{"formula": "single Hf atom adsorbed on Ru(0001)", "xc": "r2SCAN+rVV10", "remark": "the program warned about an electronic state", "distance to the nearest Ru atom (at the easiest hop's saddle) [Å]": 2.40, "height above the clean surface's outermost atom (at the easiest hop's saddle) [Å]": 1.92, "Bader charge (at the easiest hop's saddle) [e]": 1.16, "magnitude of its Hirshfeld spin moment (at the easiest hop's saddle) [μB]": 0.00}